Q: What does r²SCAN+rVV10 give for hexamethyldisilazane adsorbed on clean Mo(110) (surface cell area 1.12 nm²)?
A: The change in the cell's dipole moment on adsorption (positive if its positive end points outward) is 0.85 e Å, the work function change upon adsorption is -1.41 eV, the zero-point vibrational energy correction to E_ads is -0.03 eV and the adsorption entropy ΔS_ads at 250 °C and 1 bar, harmonic approximation is -220 J/(mol K).

Q: What does r²SCAN+rVV10 give for MoOF4 adsorbed on methylated amorphous SiO2 with 2.8 × 10¹⁴ Si-CH3/cm² and 1.4 × 10¹⁴ OH/cm² (SiOCH model) (surface cell area 1.45 nm²) (remark: one patch of a glass that a learned potential made; the slab may have a lower form)?
A: The change in the cell's dipole moment on adsorption (positive if its positive end points outward) is -0.21 e Å, the zero-point vibrational energy correction to E_ads is 0.03 eV and the adsorption entropy ΔS_ads at 250 °C and 1 bar, harmonic approximation is -174 J/(mol K).

Task: estimate the r²SCAN+rVV10 result for H2O adsorbed on a full inhibitor layer of hexafluoroacetylacetone (enol) (bound by Hhfac → C5HO2F6* + ½ H2; 2.5 per nm²) on bare Ru(0001) (1.57 nm² cell) (remark: includes a rearrangement of the surface).
Answer: change in the cell's dipole moment on adsorption (positive if its positive end points outward) 0.08 e Å, work function change upon adsorption -0.09 eV, zero-point vibrational energy correction to E_ads 0.12 eV and adsorption entropy ΔS_ads at 250 °C and 1 bar, harmonic approximation -163 J/(mol K)

Q: What does r²SCAN+rVV10 give for tetrakis(dimethylamido)hafnium adsorbed on clean (110)-oriented NiAl surface (surface cell area 0.92 nm²) (remark: crowded by its periodic images)?
A: The change in the cell's dipole moment on adsorption (positive if its positive end points outward) is 0.73 e Å, the work function change upon adsorption is -1.44 eV, the zero-point vibrational energy correction to E_ads is 0.15 eV and the adsorption entropy ΔS_ads at 250 °C and 1 bar, harmonic approximation is -299 J/(mol K).

Q: What does r²SCAN+rVV10 give for acetic acid adsorbed on a-Si3N4 surface bearing 4.3 NH2 groups and 4.3 NH groups per nm² (surface cell area 1.16 nm²) (remark: one patch of a glass that a learned potential made; the slab has a lower form)?
A: The change in the cell's dipole moment on adsorption (positive if its positive end points outward) is -0.24 e Å, the zero-point vibrational energy correction to E_ads is 0.05 eV and the adsorption entropy ΔS_ads at 250 °C and 1 bar, harmonic approximation is -190 J/(mol K).

Task: estimate the r²SCAN+rVV10 result for GeH4 adsorbed on non-crystalline Al2O3 with 7.2 surface OH groups per square nanometer (surface cell area 1.11 nm²) (remark: includes a surface proton's move; one patch of a glass that a learned potential made; the slab has a lower form).
Answer: change in the cell's dipole moment on adsorption (positive if its positive end points outward) -0.01 e Å, zero-point vibrational energy correction to E_ads 0.06 eV and adsorption entropy ΔS_ads at 250 °C and 1 bar, harmonic approximation -120 J/(mol K)

Task: estimate the r²SCAN+rVV10 result for HfCl4 adsorbed on AlN(0001) with θ(NH2) = 0.75 and θ(NH3) = 0.25 per top-layer Al atom (surface cell area 1.00 nm²) (remark: the polar slab has an unscreened field).
Answer: change in the cell's dipole moment on adsorption (positive if its positive end points outward) -1.56 e Å, zero-point vibrational energy correction to E_ads 0.11 eV and adsorption entropy ΔS_ads at 250 °C and 1 bar, harmonic approximation -210 J/(mol K)

Task: estimate the r²SCAN+rVV10 result for SnCl4 adsorbed on Si(110), with one H on each top Si atom (1.25 nm² cell).
Answer: change in the cell's dipole moment on adsorption (positive if its positive end points outward) -0.02 e Å, zero-point vibrational energy correction to E_ads 0.01 eV and adsorption entropy ΔS_ads at 250 °C and 1 bar, harmonic approximation -154 J/(mol K)